DFT results

CrAlZnO4 (P4122), temperature: 300 by r2SCAN+U (remark: without scattering by spins) → lattice thermal conductivity in its best direction at 300 K by the Boltzmann equation in r2SCAN+U 30.79 W/(m K), mean lattice thermal conductivity with one isotope of each element at 300 K by the Boltzmann equation in r2SCAN+U 31.66 W/(m K), lattice thermal conductivity along a at 300 K by the Boltzmann equation in r2SCAN+U 30.79 W/(m K), lattice thermal conductivity along b at 300 K by the Boltzmann equation in r2SCAN+U 30.79 W/(m K), lattice thermal conductivity along c at 300 K by the Boltzmann equation in r2SCAN+U 30.55 W/(m K)
manganese orthotitanate spinel (Fd-3m), temperature: 300, grain: 50 by r2SCAN+U (remark: without scattering by spins) → lattice thermal conductivity in its best direction at 300 K by the Boltzmann equation in r2SCAN+U 11.06 W/(m K), mean lattice thermal conductivity with one isotope of each element at 300 K by the Boltzmann equation in r2SCAN+U 11.07 W/(m K), lattice thermal conductivity along a at 300 K by the Boltzmann equation in r2SCAN+U 11.06 W/(m K), lattice thermal conductivity along b at 300 K by the Boltzmann equation in r2SCAN+U 11.06 W/(m K), lattice thermal conductivity along c at 300 K by the Boltzmann equation in r2SCAN+U 11.06 W/(m K)
V2MnO5 (Cmcm), temperature: 300 by r2SCAN+U (remark: without scattering by spins) → lattice thermal conductivity in its best direction at 300 K by the Boltzmann equation in r2SCAN+U 5.29 W/(m K), mean lattice thermal conductivity with one isotope of each element at 300 K by the Boltzmann equation in r2SCAN+U 4.19 W/(m K), lattice thermal conductivity along a at 300 K by the Boltzmann equation in r2SCAN+U 5.29 W/(m K), lattice thermal conductivity along b at 300 K by the Boltzmann equation in r2SCAN+U 2.97 W/(m K), lattice thermal conductivity along c at 300 K by the Boltzmann equation in r2SCAN+U 4.29 W/(m K)
Cu2CaO4 (I41/a) by r2SCAN+U+rVV10 → lattice thermal conductivity in its best direction at 300 K by the Boltzmann equation in r2SCAN+U 22.28 W/(m K)
zincochromite (zinc chromite), temperature: 300, grain: 50 by r2SCAN+U (remark: without scattering by spins) → lattice thermal conductivity in its best direction at 300 K by the Boltzmann equation in r2SCAN+U 46.10 W/(m K), mean lattice thermal conductivity with one isotope of each element at 300 K by the Boltzmann equation in r2SCAN+U 47.80 W/(m K), lattice thermal conductivity along a at 300 K by the Boltzmann equation in r2SCAN+U 46.10 W/(m K), lattice thermal conductivity along b at 300 K by the Boltzmann equation in r2SCAN+U 46.10 W/(m K), lattice thermal conductivity along c at 300 K by the Boltzmann equation in r2SCAN+U 46.10 W/(m K)
copper manganite (CuMn2O4) (P4332), temperature: 300 by r2SCAN+U (remark: without scattering by spins) → lattice thermal conductivity in its best direction at 300 K by the Boltzmann equation in r2SCAN+U 5.43 W/(m K), mean lattice thermal conductivity with one isotope of each element at 300 K by the Boltzmann equation in r2SCAN+U 5.44 W/(m K), lattice thermal conductivity along a at 300 K by the Boltzmann equation in r2SCAN+U 5.43 W/(m K), lattice thermal conductivity along b at 300 K by the Boltzmann equation in r2SCAN+U 5.43 W/(m K), lattice thermal conductivity along c at 300 K by the Boltzmann equation in r2SCAN+U 5.43 W/(m K)
neltnerite (Mn6CaSiO12), temperature: 300 by r2SCAN+U (remark: without scattering by spins) → lattice thermal conductivity in its best direction at 300 K by the Boltzmann equation in r2SCAN+U 3.39 W/(m K), mean lattice thermal conductivity with one isotope of each element at 300 K by the Boltzmann equation in r2SCAN+U 3.20 W/(m K), lattice thermal conductivity along a at 300 K by the Boltzmann equation in r2SCAN+U 3.11 W/(m K), lattice thermal conductivity along b at 300 K by the Boltzmann equation in r2SCAN+U 3.11 W/(m K), lattice thermal conductivity along c at 300 K by the Boltzmann equation in r2SCAN+U 3.39 W/(m K)
Al2VO5 (C2/c), temperature: 300, grain: 50 by r2SCAN+U (remark: without scattering by spins) → lattice thermal conductivity in its best direction at 300 K by the Boltzmann equation in r2SCAN+U 15.86 W/(m K), mean lattice thermal conductivity with one isotope of each element at 300 K by the Boltzmann equation in r2SCAN+U 14.31 W/(m K), lattice thermal conductivity along a at 300 K by the Boltzmann equation in r2SCAN+U 13.37 W/(m K), lattice thermal conductivity along b at 300 K by the Boltzmann equation in r2SCAN+U 13.77 W/(m K), lattice thermal conductivity along c at 300 K by the Boltzmann equation in r2SCAN+U 15.15 W/(m K)
NiBiIO6 (P312), temperature: 300 by r2SCAN+U (remark: without scattering by spins) → lattice thermal conductivity in its best direction at 300 K by the Boltzmann equation in r2SCAN+U 5.13 W/(m K), mean lattice thermal conductivity with one isotope of each element at 300 K by the Boltzmann equation in r2SCAN+U 5.05 W/(m K), lattice thermal conductivity along a at 300 K by the Boltzmann equation in r2SCAN+U 5.13 W/(m K), lattice thermal conductivity along b at 300 K by the Boltzmann equation in r2SCAN+U 5.13 W/(m K), lattice thermal conductivity along c at 300 K by the Boltzmann equation in r2SCAN+U 4.83 W/(m K)
NiSO4 (Cmcm), temperature: 300 by r2SCAN+U (remark: without scattering by spins) → lattice thermal conductivity in its best direction at 300 K by the Boltzmann equation in r2SCAN+U 13.08 W/(m K), mean lattice thermal conductivity with one isotope of each element at 300 K by the Boltzmann equation in r2SCAN+U 10.88 W/(m K), lattice thermal conductivity along a at 300 K by the Boltzmann equation in r2SCAN+U 13.08 W/(m K), lattice thermal conductivity along b at 300 K by the Boltzmann equation in r2SCAN+U 9.56 W/(m K), lattice thermal conductivity along c at 300 K by the Boltzmann equation in r2SCAN+U 9.42 W/(m K)
ilmenite-type ZnTiO3 (R-3) by r2SCAN+U+rVV10 → lattice thermal conductivity in its best direction at 300 K by the Boltzmann equation in r2SCAN+U 7.45 W/(m K)
sodium cuprate(III) (NaCuO2) (C2/m), temperature: 300 by r2SCAN+U → lattice thermal conductivity in its best direction at 300 K by the Boltzmann equation in r2SCAN+U 41.08 W/(m K), mean lattice thermal conductivity with one isotope of each element at 300 K by the Boltzmann equation in r2SCAN+U 19.10 W/(m K), share of the heat-carrying phonons' scattering that is by four-phonon collisions at 300 K by the Boltzmann equation in r2SCAN+U 13.8 %, free path beyond which half of the heat is carried at 300 K by the Boltzmann equation in r2SCAN+U 25.6 nm, lattice thermal conductivity along a at 300 K by the Boltzmann equation in r2SCAN+U 6.04 W/(m K), lattice thermal conductivity along b at 300 K by the Boltzmann equation in r2SCAN+U 41.08 W/(m K)
MoLaO3 (Pnma), temperature: 300 by r2SCAN+U (remark: without scattering by spins) → lattice thermal conductivity in its best direction at 300 K by the Boltzmann equation in r2SCAN+U 5.39 W/(m K), mean lattice thermal conductivity with one isotope of each element at 300 K by the Boltzmann equation in r2SCAN+U 5.28 W/(m K), lattice thermal conductivity along a at 300 K by the Boltzmann equation in r2SCAN+U 5.27 W/(m K), lattice thermal conductivity along b at 300 K by the Boltzmann equation in r2SCAN+U 5.01 W/(m K), lattice thermal conductivity along c at 300 K by the Boltzmann equation in r2SCAN+U 5.39 W/(m K)
Cu11Mn13O32 (R3), temperature: 300, grain: 50 by r2SCAN+U (remark: without scattering by spins) → lattice thermal conductivity in its best direction at 300 K by the Boltzmann equation in r2SCAN+U 2.65 W/(m K), mean lattice thermal conductivity with one isotope of each element at 300 K by the Boltzmann equation in r2SCAN+U 2.63 W/(m K), lattice thermal conductivity along a at 300 K by the Boltzmann equation in r2SCAN+U 2.61 W/(m K), lattice thermal conductivity along b at 300 K by the Boltzmann equation in r2SCAN+U 2.61 W/(m K), lattice thermal conductivity along c at 300 K by the Boltzmann equation in r2SCAN+U 2.65 W/(m K)
VMnSbO6 (P21/c), temperature: 300 by r2SCAN+U (remark: without scattering by spins) → lattice thermal conductivity in its best direction at 300 K by the Boltzmann equation in r2SCAN+U 7.05 W/(m K), mean lattice thermal conductivity with one isotope of each element at 300 K by the Boltzmann equation in r2SCAN+U 5.70 W/(m K), lattice thermal conductivity along a at 300 K by the Boltzmann equation in r2SCAN+U 5.46 W/(m K), lattice thermal conductivity along b at 300 K by the Boltzmann equation in r2SCAN+U 7.05 W/(m K), lattice thermal conductivity along c at 300 K by the Boltzmann equation in r2SCAN+U 4.40 W/(m K)
perovskite dysprosium chromite, temperature: 300, grain: 50 by r2SCAN+U (remark: without scattering by spins) → lattice thermal conductivity in its best direction at 300 K by the Boltzmann equation in r2SCAN+U 10.24 W/(m K), mean lattice thermal conductivity with one isotope of each element at 300 K by the Boltzmann equation in r2SCAN+U 9.83 W/(m K), lattice thermal conductivity along a at 300 K by the Boltzmann equation in r2SCAN+U 9.43 W/(m K), lattice thermal conductivity along b at 300 K by the Boltzmann equation in r2SCAN+U 10.24 W/(m K), lattice thermal conductivity along c at 300 K by the Boltzmann equation in r2SCAN+U 9.64 W/(m K)
AgMnP2O8 (P21/c), temperature: 300 by r2SCAN+U (remark: without scattering by spins) → lattice thermal conductivity in its best direction at 300 K by the Boltzmann equation in r2SCAN+U 7.51 W/(m K), mean lattice thermal conductivity with one isotope of each element at 300 K by the Boltzmann equation in r2SCAN+U 5.95 W/(m K), lattice thermal conductivity along a at 300 K by the Boltzmann equation in r2SCAN+U 5.61 W/(m K), lattice thermal conductivity along b at 300 K by the Boltzmann equation in r2SCAN+U 7.51 W/(m K), lattice thermal conductivity along c at 300 K by the Boltzmann equation in r2SCAN+U 4.42 W/(m K)
MgNiGe2O6 (R3), temperature: 300, grain: 50 by r2SCAN+U (remark: without scattering by spins) → lattice thermal conductivity in its best direction at 300 K by the Boltzmann equation in r2SCAN+U 17.25 W/(m K), mean lattice thermal conductivity with one isotope of each element at 300 K by the Boltzmann equation in r2SCAN+U 16.89 W/(m K), lattice thermal conductivity along a at 300 K by the Boltzmann equation in r2SCAN+U 17.25 W/(m K), lattice thermal conductivity along b at 300 K by the Boltzmann equation in r2SCAN+U 17.25 W/(m K), lattice thermal conductivity along c at 300 K by the Boltzmann equation in r2SCAN+U 14.99 W/(m K)
V4CaO10 (P-1), temperature: 300 by r2SCAN+U (remark: without scattering by spins) → lattice thermal conductivity in its best direction at 300 K by the Boltzmann equation in r2SCAN+U 5.99 W/(m K), mean lattice thermal conductivity with one isotope of each element at 300 K by the Boltzmann equation in r2SCAN+U 4.43 W/(m K), lattice thermal conductivity along a at 300 K by the Boltzmann equation in r2SCAN+U 5.99 W/(m K), lattice thermal conductivity along b at 300 K by the Boltzmann equation in r2SCAN+U 2.37 W/(m K), lattice thermal conductivity along c at 300 K by the Boltzmann equation in r2SCAN+U 4.92 W/(m K)
Cr2AgYO8 (I-4m2), temperature: 300 by r2SCAN+U → lattice thermal conductivity in its best direction at 300 K by the Boltzmann equation in r2SCAN+U 2.27 W/(m K), mean lattice thermal conductivity with one isotope of each element at 300 K by the Boltzmann equation in r2SCAN+U 2.15 W/(m K), share of the heat-carrying phonons' scattering that is by four-phonon collisions at 300 K by the Boltzmann equation in r2SCAN+U 22.3 %, free path beyond which half of the heat is carried at 300 K by the Boltzmann equation in r2SCAN+U 8.8 nm, lattice thermal conductivity along a at 300 K by the Boltzmann equation in r2SCAN+U 2.08 W/(m K), lattice thermal conductivity along b at 300 K by the Boltzmann equation in r2SCAN+U 2.08 W/(m K)
Ti2VO4 (C2/m), temperature: 300 by r2SCAN+U (remark: without scattering by spins) → lattice thermal conductivity in its best direction at 300 K by the Boltzmann equation in r2SCAN+U 21.99 W/(m K), mean lattice thermal conductivity with one isotope of each element at 300 K by the Boltzmann equation in r2SCAN+U 19.35 W/(m K), lattice thermal conductivity along a at 300 K by the Boltzmann equation in r2SCAN+U 14.56 W/(m K), lattice thermal conductivity along b at 300 K by the Boltzmann equation in r2SCAN+U 20.94 W/(m K), lattice thermal conductivity along c at 300 K by the Boltzmann equation in r2SCAN+U 21.88 W/(m K)
pseudobrookite-type TiSc2O5, temperature: 300 by r2SCAN+U+rVV10 → lattice thermal conductivity in its best direction at 300 K by the Boltzmann equation in r2SCAN+U 12.08 W/(m K), mean lattice thermal conductivity with one isotope of each element at 300 K by the Boltzmann equation in r2SCAN+U 10.80 W/(m K), share of the heat-carrying phonons' scattering that is by four-phonon collisions at 300 K by the Boltzmann equation in r2SCAN+U 7.1 %, free path beyond which half of the heat is carried at 300 K by the Boltzmann equation in r2SCAN+U 55.9 nm, lattice thermal conductivity along a at 300 K by the Boltzmann equation in r2SCAN+U 11.05 W/(m K), lattice thermal conductivity along b at 300 K by the Boltzmann equation in r2SCAN+U 9.21 W/(m K)
NiBi2O6 (P312), temperature: 300, grain: 20 by r2SCAN+U → lattice thermal conductivity in its best direction at 300 K by the Boltzmann equation in r2SCAN+U 4.96 W/(m K), mean lattice thermal conductivity with one isotope of each element at 300 K by the Boltzmann equation in r2SCAN+U 4.26 W/(m K), share of the heat-carrying phonons' scattering that is by four-phonon collisions at 300 K by the Boltzmann equation in r2SCAN+U 10.4 %, free path beyond which half of the heat is carried at 300 K by the Boltzmann equation in r2SCAN+U 16.5 nm, lattice thermal conductivity along a at 300 K by the Boltzmann equation in r2SCAN+U 3.89 W/(m K), lattice thermal conductivity along b at 300 K by the Boltzmann equation in r2SCAN+U 3.89 W/(m K)
Gd3CuO6 (P-1), temperature: 300 by r2SCAN+U (remark: without scattering by spins) → lattice thermal conductivity in its best direction at 300 K by the Boltzmann equation in r2SCAN+U 4.00 W/(m K), mean lattice thermal conductivity with one isotope of each element at 300 K by the Boltzmann equation in r2SCAN+U 3.64 W/(m K), lattice thermal conductivity along a at 300 K by the Boltzmann equation in r2SCAN+U 3.88 W/(m K), lattice thermal conductivity along b at 300 K by the Boltzmann equation in r2SCAN+U 3.97 W/(m K), lattice thermal conductivity along c at 300 K by the Boltzmann equation in r2SCAN+U 3.08 W/(m K)